[HSE06 on r2SCAN+rVV10 geometries] a free-standing (110) film of 6 cation layers cut from tetragonal (P42/nmc) Hf0.5Zr0.5O2, indexed on a 3.6 × 3.6 × 5.2 Å cell, Hf and Zr in alternate planes, with 2 NH3 taken up on each face per 26 Å² cell (remark: not checked against measurements; it may have no barrier to the lower form; sensitive to the arrangement of H; only metastable): magnitude of the difference between its faces' vacuum levels = 0.00 eV, change in ionisation energy from the bare film (from the bulk band edge, mean of both faces) = -2.66 eV
[r2SCAN+rVV10] a free-standing (110) film of 8 cation layers cut from monoclinic (P21/c) ZrO2, with 3 × (O replaced by NH) on each face per 39 Å² cell (remark: not checked against measurements; sensitive to the arrangement of H): magnitude of the difference between its faces' vacuum levels = 0.00 eV, change in ionisation energy from the bare film (from the bulk band edge, mean of both faces) = -0.66 eV
[LDA on r2SCAN+rVV10 geometries] a free-standing (011) film of 8 cation layers cut from monoclinic (P21/c) HfO2, with 1 NH3 taken up on each face per 37 Å² cell (remark: not checked against measurements; sensitive to the arrangement of H): magnitude of the difference between its faces' vacuum levels = 0.01 eV
[r2SCAN+rVV10] free-standing rs-MgO(210) (bulk space group Fm-3m, thickness of 16 cation layers), double-sided adsorption, 4 H2O per side per (2×1) cell of 39 Å² (remark: not checked against measurements; sensitive to the arrangement of H): magnitude of the difference between its faces' vacuum levels = 0.00 eV, change in ionisation energy from the bare film (from the bulk band edge, mean of both faces) = -1.48 eV
[PBEsol on r2SCAN+rVV10 geometries] free-standing θ-Al2O3(001) slab (C2/m) with 6 cation layers, Miller indices referred to a 11.8 × 2.9 × 5.6 Å cell, 2×1 surface cell, 3 HF adsorbed per 34 Å² cell on each surface (remark: not checked against measurements; some molecules are loosely bound and turn easily; sensitive to the arrangement of H): magnitude of the difference between its faces' vacuum levels = 0.01 eV
[r2SCAN+rVV10] free-standing (01-11) film of 6 cation layers cut from hexagonal (P-3m1) La2O3, Miller indices referred to a 3.9 × 3.9 × 6.1 Å cell, 2×1 surface cell, 5 HF adsorbed per 55 Å² cell on each surface (remark: not checked against measurements; sensitive to the arrangement of H): magnitude of the difference between its faces' vacuum levels = 0.00 eV, change in ionisation energy from the bare film (from the bulk band edge, mean of both faces) = 0.75 eV
[r2SCAN+rVV10] a free-standing (001) film of 6 cation layers cut from brookite (Pbca) TiO2, indexed on a 9.2 × 5.4 × 5.1 Å cell, with 2 HCl taken up on each face per 50 Å² cell (remark: not checked against measurements; sensitive to the arrangement of H): magnitude of the difference between its faces' vacuum levels = 0.00 eV, change in ionisation energy from the bare film (from the bulk band edge, mean of both faces) = 0.69 eV
[PBEsol on r2SCAN+rVV10 geometries] β-Ga2O3 film (C2/m phase, (001) orientation, free-standing, 6 cation layers), Miller indices referred to a 12.2 × 3.0 × 5.8 Å cell, 2×1 surface cell, 1 H2O adsorbed per 37 Å² cell on each surface (remark: not checked against measurements; sensitive to the arrangement of H): magnitude of the difference between its faces' vacuum levels = 0.00 eV
[LDA on r2SCAN+rVV10 geometries] a free-standing (10-10) film of 6 cation layers cut from wurtzite (P63mc) AlN, 2×1 cell, with 2 NH3 taken up on each face per 31 Å² cell (remark: not checked against measurements; sensitive to the arrangement of H): magnitude of the difference between its faces' vacuum levels = 0.00 eV